Simulation summary

Pd2GeSi in Pmn21, (100) surface, 6.9 Å film | revPBE | calculated Eg: 0.00 eV